Computed values

## Zr3N (space group Cmme, No. 67)
r2SCAN meta-GGA results
mean Bader effective charge QB of Zr: 0.70 e
mean Bader effective charge QB of N: -2.00 e

## Rh6MnMo (space group P4/mmm, No. 123)
r2SCAN meta-GGA results
mean Bader effective charge QB of Mo: 1.06 e
mean Bader effective charge QB of Mn: 0.91 e
mean Bader effective charge QB of Rh: -0.33 e

## SnUIn2Cl8 (space group P-1, No. 2)
r2SCAN+rVV10 results
mean Bader effective charge QB of In: 0.80 e
mean Bader effective charge QB of U: 2.38 e
mean Bader effective charge QB of Sn: 1.36 e
mean Bader effective charge QB of Cl: -0.67 e

## NH4VP2O7 (space group P2_1/c, No. 14)
r2SCAN+U results
mean Bader effective charge QB of N: -1.17 e
mean Bader effective charge QB of H: 0.50 e
mean Bader effective charge QB of V: 2.08 e
mean Bader effective charge QB of P: 3.89 e
mean Bader effective charge QB of O: -1.53 e

## Sn5Rh2 (space group C2/c, No. 15)
r2SCAN meta-GGA results
mean Bader effective charge QB of Rh: -0.92 e
mean Bader effective charge QB of Sn: 0.37 e

## C15H21BrO (space group P2_1, No. 4)
r2SCAN+rVV10 results
mean Bader effective charge QB of C: 0.06 e
mean Bader effective charge QB of H: 0.02 e
mean Bader effective charge QB of O: -1.21 e
mean Bader effective charge QB of Br: -0.22 e

## NiAgZn4 (space group C2/m)
r2SCAN meta-GGA results
mean Bader effective charge QB of Ni: -0.32 e
mean Bader effective charge QB of Ag: -0.30 e
mean Bader effective charge QB of Zn: 0.16 e

## CrPt2Se6 (space group C2/m, No. 12)
r2SCAN+rVV10 results
mean Bader effective charge QB of Pt: 0.17 e
mean Bader effective charge QB of Cr: 1.22 e
mean Bader effective charge QB of Se: -0.26 e

## PtCd4 (space group Im-3m)
r2SCAN meta-GGA results
mean Bader effective charge QB of Pt: -1.04 e
mean Bader effective charge QB of Cd: 0.26 e

## Ag2RhBa5 (space group C2/c, No. 15)
r2SCAN meta-GGA results
mean Bader effective charge QB of Ba: 0.94 e
mean Bader effective charge QB of Rh: -1.76 e
mean Bader effective charge QB of Ag: -1.48 e

## YbCO3 (space group Pmmn, No. 59)
r2SCAN meta-GGA results
mean Bader effective charge QB of Yb: 1.70 e
mean Bader effective charge QB of C: 2.31 e
mean Bader effective charge QB of O: -1.34 e

## LuRbCs2Cl6 (space group Fm-3m, No. 225)
r2SCAN+rVV10 results
mean Bader effective charge QB of Cs: 0.91 e
mean Bader effective charge QB of Rb: 0.84 e
mean Bader effective charge QB of Lu: 2.13 e
mean Bader effective charge QB of Cl: -0.80 e

## Na4Ni5P6O22 (space group P2_1/c, No. 14)
r2SCAN+U results
mean Bader effective charge QB of Na: 0.90 e
mean Bader effective charge QB of Ni: 1.42 e
mean Bader effective charge QB of P: 3.87 e
mean Bader effective charge QB of O: -1.54 e

## BaAgAl (space group C2/m)
r2SCAN meta-GGA results
mean Bader effective charge QB of Ba: 1.17 e
mean Bader effective charge QB of Ag: -1.18 e
mean Bader effective charge QB of Al: 0.01 e

## Ru4V3Ta (space group R-3m, No. 166)
r2SCAN meta-GGA results
mean Bader effective charge QB of Ta: 1.29 e
mean Bader effective charge QB of V: 1.09 e
mean Bader effective charge QB of Ru: -1.14 e

## SrSe3 (space group P21)
r2SCAN+rVV10 results
mean Bader effective charge QB of Sr: 1.50 e
mean Bader effective charge QB of Se: -0.50 e

## C11H13ON4Cl (space group P1, No. 1)
r2SCAN+rVV10 results
mean Bader effective charge QB of C: 0.23 e
mean Bader effective charge QB of H: 0.13 e
mean Bader effective charge QB of O: -1.20 e
mean Bader effective charge QB of N: -0.70 e
mean Bader effective charge QB of Cl: -0.26 e

## ZnP (space group Pbca, No. 61)
r2SCAN meta-GGA results
mean Bader effective charge QB of Zn: 0.64 e
mean Bader effective charge QB of P: -0.64 e

## Al3RuY3Ge2 (space group P-62m, No. 189)
r2SCAN meta-GGA results
mean Bader effective charge QB of Y: 1.62 e
mean Bader effective charge QB of Ru: -3.64 e
mean Bader effective charge QB of Al: 1.07 e
mean Bader effective charge QB of Ge: -2.22 e

## Al2RhTi3C (space group Fd-3m, No. 227)
r2SCAN meta-GGA results
mean Bader effective charge QB of Ti: 1.38 e
mean Bader effective charge QB of Rh: -3.76 e
mean Bader effective charge QB of Al: 0.90 e
mean Bader effective charge QB of C: -2.18 e

## PdY2Sb2 (space group P6_3mc, No. 186)
r2SCAN+rVV10 results
mean Bader effective charge QB of Y: 1.73 e
mean Bader effective charge QB of Pd: -0.94 e
mean Bader effective charge QB of Sb: -1.26 e

## Fe5Mn3Ca5Sr3O24 (space group P1, No. 1)
r2SCAN+U results
mean Bader effective charge QB of Sr: 1.61 e
mean Bader effective charge QB of Ca: 1.62 e
mean Bader effective charge QB of Mn: 1.99 e
mean Bader effective charge QB of Fe: 1.97 e
mean Bader effective charge QB of O: -1.20 e

## Sc4Hf3TiN8 (space group R-3m)
r2SCAN meta-GGA results
mean Bader effective charge QB of Sc: 1.79 e
mean Bader effective charge QB of Hf: 2.18 e
mean Bader effective charge QB of Ti: 1.82 e
mean Bader effective charge QB of N: -1.94 e

## YGe2TaO8 (space group I-4m2, No. 119)
r2SCAN meta-GGA results
mean Bader effective charge QB of Y: 2.30 e
mean Bader effective charge QB of Ge: 2.46 e
mean Bader effective charge QB of Ta: 3.11 e
mean Bader effective charge QB of O: -1.29 e

## Sn3NiLa (space group I4mm, No. 107)
r2SCAN meta-GGA results
mean Bader effective charge QB of La: 1.46 e
mean Bader effective charge QB of Ni: -0.58 e
mean Bader effective charge QB of Sn: -0.30 e

## C10H9AgF3N3O3S (space group P-1, No. 2)
r2SCAN+rVV10 results
mean Bader effective charge QB of Ag: 0.71 e
mean Bader effective charge QB of C: 0.50 e
mean Bader effective charge QB of O: -1.40 e
mean Bader effective charge QB of N: -1.33 e
mean Bader effective charge QB of H: 0.12 e
mean Bader effective charge QB of S: 3.50 e

## Ni5P2 (space group P63cm)
r2SCAN meta-GGA results
mean Bader effective charge QB of Ni: 0.15 e
mean Bader effective charge QB of P: -0.38 e

## IrFeBaP2 (space group I-4m2, No. 119)
r2SCAN meta-GGA results
mean Bader effective charge QB of Ba: 1.32 e
mean Bader effective charge QB of Fe: 0.56 e
mean Bader effective charge QB of Ir: -0.57 e
mean Bader effective charge QB of P: -0.66 e

## AuAg2Mn (space group Pmm2, No. 25)
r2SCAN meta-GGA results
mean Bader effective charge QB of Mn: 0.92 e
mean Bader effective charge QB of Ag: -0.11 e
mean Bader effective charge QB of Au: -0.69 e

## GaHf4P (space group I422, No. 97)
r2SCAN meta-GGA results
mean Bader effective charge QB of Hf: 0.79 e
mean Bader effective charge QB of Ga: -1.35 e
mean Bader effective charge QB of P: -1.82 e

## PuCs5O6 (space group C2/m, No. 12)
r2SCAN+U results
mean Bader effective charge QB of Cs: 0.83 e
mean Bader effective charge QB of Pu: 2.70 e
mean Bader effective charge QB of O: -1.14 e

## Sn2Pd3Na (space group P6mm, No. 183)
r2SCAN meta-GGA results
mean Bader effective charge QB of Na: 0.82 e
mean Bader effective charge QB of Pd: -0.56 e
mean Bader effective charge QB of Sn: 0.43 e